DFT results

Compound, Symmetry, Case, Method, net spin moment [μB per atom]
AgCuCr2Se4, Cm, +3% biaxial strain in the (001) plane, GGA-PBE, 0.75